First-principles data

formula, space group, system, functional, formation energy [eV/atom]
In2NiSb3, P2, -, r2SCAN+rVV10, -0.2
MoO5Sb, R-3m, -, r2SCAN+rVV10, -1.6
IrO5Ta, Pmma, -, r2SCAN+rVV10, -1.9
Cu2HgRuSe4, P21, -, r2SCAN+rVV10, -0.3
O5Y2Zn2, Fdd2, -, DFT-r2SCAN, -2.8
Ti6MnGe, Pmmn, -, DFT-r2SCAN, -0.2
NiRb2Se3, P21/m, spin-unpolarized, DFT-r2SCAN, -0.6
chalcopyrite magnesium germanium diphosphide, -, -, DFT-HSE06, -0.4
Co5In11Ni2, F222, -, DFT-r2SCAN, 0.0
Al3Ge3Ni, Cmmm, -, DFT-r2SCAN, -0.1
Na2Si, Fd-3m, -, DFT-r2SCAN, 0.0
Cr14Ni3Al4B14, Cmmm, -, DFT-r2SCAN, -0.5
PtSb4Zr2, P21/m, -, r2SCAN+rVV10, -0.7
BaO6PbZr2, Pmc21, -, DFT-r2SCAN, -3.1
AlB8, C2/m, -, DFT-r2SCAN, 0.0
Cu2HfMnS4, Cc, -, r2SCAN+rVV10, -1.0
BLuMnO5, P-1, -, r2SCAN+U, -2.8
ScSi2Y2, P4/mbm, -, DFT-r2SCAN, -0.8
NbV3Cr4Al4, P-3m1, -, DFT-r2SCAN, -0.2
CoGaMn, I-4m2, -, DFT-r2SCAN, 0.1
MnMoP, Pnma, -, DFT-r2SCAN, -0.5
Ca4H13Ni10, P4/nmm, -, DFT-r2SCAN, -0.4
Se4Ti2Zn, Fd-3m, -, DFT-r2SCAN, -1.2
CoPd2Zn3, P4/mmm, -, DFT-r2SCAN, -0.4
BaO5Pt2, P-1, -, DFT-r2SCAN, -1.3
AuBiW5, P3m1, -, DFT-r2SCAN, 0.0
O6TbVZr, P2/c, -, DFT-r2SCAN, -3.4
AgC3Zn5, P-1, -, DFT-r2SCAN, 0.0
MnSc, P4/mmm, -, DFT-r2SCAN, 0.0
FeHf2InO6, P6/mmm, -, r2SCAN+U, -2.6
Co2Sb2O5, P1, -, r2SCAN+U+rVV10, -1.3
C2CuF12Fe2O4Sn, C2/c, -, r2SCAN+rVV10, -2.2